First-principles data

crystal & case & method & remark & perpendicular height above the outermost heavy atom of the adsorbate-free substrate [angstrom] \\
\hline
fluorinated monoclinic HfO2(001) surface with 7.6 bridging F atoms per nm² & Hf atom (bonded to 3 N and 5 C, and to O and F of the surface) of intact adsorbed HfCp(NMe2)3, coverage 0.95 per nm² & r2SCAN+rVV10 & one of several forms of this termination; the surface is metastable, as it has a lower form & 1.8 \\